Simulation summary

At the GFN1-xTB (tight binding) level, B3N2As [P-6m2] shows a volume of 11 Å³ per atom.

At the r²SCAN level, Ba3SnTi2O9 [Amm2] shows a mean electron effective mass of 0.86 electron masses.